When MnFeCo2 (space group I-4m2) is calculated with HSE12, the density of states within about 0.4 eV of the Fermi energy is 0.308 states/eV per atom, the spin polarization near EF is -39.62 % and the largest single-site spin moment (m_max) is 3.792 μB.
When W substituting for Si (next to 6 Co and 3 Ti) in TiCoSi (space group P31m) (1 in 9) is calculated with r2SCAN, the energy of substitution is 3.30 eV.